LDA predicts that AuCu₆ (R3̄m) (-0.5% uniaxial deformation along [0001]) has a density of states within about 0.2 eV of the Fermi level of 0.296 states/eV per atom.